RPBE//rev-vdW-DF2 run on reaction 19/12 TiSi2(s) + TiCpCl3(g) → 19/6 SiC(s) + 11/6 TiC(s) + 3/4 TiCl4(g) + 5/2 H2(g) (remark: this method missed its lab check, putting depositions too far uphill) finished: E_elec(products) − E_elec(reactants) = -0.76 eV, ΔG at 200 °C with each gas at 1 bar = -2.31 eV, ΔG at 300 °C with each gas at 1 bar = -2.51 eV, ΔG at 400 °C with each gas at 1 bar = -2.70 eV